Calculated properties

r2SCAN+rVV10 run on SbTh [Pm-3m] finished: total magnetic moment per atom = 0.34 Bohr magnetons per atom
r2SCAN+U run on AsNi2O6Sc [R3] finished: total magnetic moment per atom = 0.00 Bohr magnetons per atom
DFT-r2SCAN run on KEuBeF6 [P21/m] finished: total magnetic moment per atom = 0.00 Bohr magnetons per atom
DFT-r2SCAN run on HfNbTi6 [Amm2] finished: total magnetic moment per atom = 0.00 Bohr magnetons per atom
DFT-r2SCAN run on F6LiPdRb2 [I4/mmm] finished: total magnetic moment per atom = 0.00 Bohr magnetons per atom
r2SCAN+rVV10 run on NaS6Sn2U [R3] finished: total magnetic moment per atom = 0.10 Bohr magnetons per atom
DFT-r2SCAN run on CeInPd2 [P63/mmc] finished: total magnetic moment per atom = 0.00 Bohr magnetons per atom
r2SCAN+U+rVV10 run on CdCl6CsV [C2] finished: total magnetic moment per atom = 0.00 Bohr magnetons per atom
DFT-r2SCAN run on Co7Ir3 [C2/m] finished: total magnetic moment per atom = 1.64 Bohr magnetons per atom
DFT-r2SCAN run on F4K2O2Tc [C2/m] finished: total magnetic moment per atom = 0.00 Bohr magnetons per atom
r2SCAN+rVV10 run on C12H8CoN2O6 [C2/c] finished: total magnetic moment per atom = 0.00 Bohr magnetons per atom
DFT-r2SCAN run on GdPaRu2 [P4/mmm] finished: total magnetic moment per atom = 1.75 Bohr magnetons per atom
r2SCAN+U run on AlCrO4 [Cmmm] finished: total magnetic moment per atom = 0.17 Bohr magnetons per atom
DFT-r2SCAN run on Al2Ti2Zr [P4/mbm] finished: total magnetic moment per atom = 0.00 Bohr magnetons per atom
r2SCAN+U+rVV10 run on Fe2I8Pb [C2/m] finished: total magnetic moment per atom = 0.00 Bohr magnetons per atom
DFT-r2SCAN run on B2Cr2Fe [P4/mbm] finished: total magnetic moment per atom = 0.00 Bohr magnetons per atom
DFT-r2SCAN run on Hf2ScZn9 [R-3m] finished: total magnetic moment per atom = 0.15 Bohr magnetons per atom
DFT-r2SCAN run on Am2NbO6Sc [P21/c] finished: total magnetic moment per atom = 0.00 Bohr magnetons per atom
DFT-r2SCAN run on Ga6HfMo [P4/mmm] finished: total magnetic moment per atom = 0.04 Bohr magnetons per atom
r2SCAN+rVV10 run on CuH8C10O4F6 [P-1] finished: total magnetic moment per atom = 0.03 Bohr magnetons per atom
r2SCAN+U run on Bi12NiO20 [C2] finished: total magnetic moment per atom = 0.12 Bohr magnetons per atom
r2SCAN+rVV10 run on Ba6PtSb2N [P21/c] finished: total magnetic moment per atom = 0.09 Bohr magnetons per atom
r2SCAN+rVV10 run on Br4Cl2NbTl2 [C2/m] finished: total magnetic moment per atom = 0.00 Bohr magnetons per atom
DFT-r2SCAN run on AuGa3Ti12 [Pmmm] finished: total magnetic moment per atom = 0.00 Bohr magnetons per atom
r2SCAN+U run on Fe2MnO24P6Ti3 [P1] finished: total magnetic moment per atom = 0.00 Bohr magnetons per atom
DFT-r2SCAN run on B4MgV [Immm] finished: total magnetic moment per atom = 0.00 Bohr magnetons per atom
DFT-r2SCAN run on F8Rb3Tc [P63mc] finished: total magnetic moment per atom = 0.00 Bohr magnetons per atom
DFT-r2SCAN run on B2Ni7Yb3 [P63/mmc] finished: total magnetic moment per atom = 0.00 Bohr magnetons per atom
r2SCAN+U run on Fe2SiO4 [R-3] finished: total magnetic moment per atom = 0.00 Bohr magnetons per atom
r2SCAN+U run on LiMnO12P3V [P-1] finished: total magnetic moment per atom = 0.00 Bohr magnetons per atom
DFT-r2SCAN run on As4Ir3PtSr2 [P-4m2] finished: total magnetic moment per atom = 0.00 Bohr magnetons per atom
r2SCAN+U run on Zn2FeRh3O8 [R-3m] finished: total magnetic moment per atom = 0.00 Bohr magnetons per atom